MoTe2(001) (P21/m) with an Y3Ge4(001) (Cmcm) overlayer was studied in r2SCAN+rVV10, where its work of separation equals 0.85 J/m², its shortest distance across equals 2.96 Å and its contact potential equals -1.69 eV.
the BaO-terminated cubic perovskite-structured BaZrO3(001)/TiN(001) interface was studied in r2SCAN+rVV10 (remark: this method failed a lab check: a work of adhesion's change between two substrates), where its work of separation equals 0.65 J/m², its work of adhesion (at most twice the metal's surface energy) equals 0.65 J/m² and its contact angle equals 129 degrees.
YSi2(11-20) (P6/mmm) with a Zr2Ni(211) (I4/mcm) overlayer was studied in r2SCAN+rVV10, where its work of separation equals 3.32 J/m², its shortest distance across equals 2.24 Å and its contact potential equals 0.31 eV.
GaS(0001) (P63/mmc) with a MoO2(010) (P21/c) overlayer was studied in r2SCAN+rVV10 (remark: this method failed a lab check: work of separation), where its work of separation equals 0.20 J/m².
Within r2SCAN+rVV10, CaSO4(010) (Cmcm) with a Cu(100) (Fm-3m) overlayer (remark: this method failed a lab check: work of separation) is found to have a work of separation of 0.40 J/m².
ScAlN2(110) (Pmc21) [wurtzite (10-10)] with an Y2Ti2O7(110) (Fd-3m) overlayer was studied in r2SCAN+rVV10, where its work of separation equals 1.58 J/m², its shortest distance across equals 1.81 Å and its interface dipole equals 0.12 eV.
Sb2Se3(100) (Pnma) with a ScAuSn(110) (F-43m) overlayer was studied in r2SCAN+rVV10, where its work of separation equals 1.27 J/m², its shortest distance across equals 2.60 Å and its interface dipole equals -0.41 eV.
Bi2Te3(0001) (R-3m) with a Co2Si(101) (Pnma) overlayer was studied in r2SCAN+rVV10 (remark: this method failed a lab check: work of separation), where its work of separation equals 1.71 J/m².
Within r2SCAN+rVV10, LuMg(100) (Pm-3m) with a PdCoO2(01-12) (R-3m) overlayer is found to have a work of separation of 3.93 J/m², a shortest distance across of 1.99 Å and a contact potential of 1.79 eV.
Within r2SCAN+rVV10, RbLaSe2(10-14) (R-3m) with a Ti(10-10) (P63/mmc) overlayer (remark: this method failed a lab check: work of separation) is found to have a work of separation of 1.62 J/m².
Within r2SCAN+rVV10, InN(0001)A (P63mc) with a W2C(101) (Pbcn) overlayer (remark: this method failed a lab check: work of separation) is found to have a work of separation of 3.72 J/m².
the C49-structured ZrSi2(001)/Ta(110) interface was studied in r2SCAN+rVV10 (remark: this method failed its lab check), where its work of separation equals 3.71 J/m², its work of adhesion (at most twice the metal's surface energy) equals 3.71 J/m² and its contact angle equals 73 degrees.
P63/mmc AuSn(0001) on Pm-3m NbRh3(110) was studied in r2SCAN+rVV10, where its work of separation equals 3.65 J/m², its shortest distance across equals 2.61 Å and its contact potential equals 0.28 eV.
F-43m GaN(100) on P63/mmc BaAgP(10-10) was studied in r2SCAN+rVV10, where its work of separation equals 2.73 J/m², its shortest distance across equals 1.72 Å and its interface dipole equals 3.49 eV.
Ag(110) (Fm-3m) with a LiPb(11-20) (R-3m) overlayer was studied in r2SCAN+rVV10, where its work of separation equals 1.60 J/m², its shortest distance across equals 2.77 Å and its contact potential equals -0.39 eV.
Within r2SCAN+rVV10, TbAs(100) (Fm-3m) with a NdMg2(100) (Fd-3m) overlayer is found to have a work of separation of 1.22 J/m², a shortest distance across of 2.75 Å and a contact potential of -0.89 eV.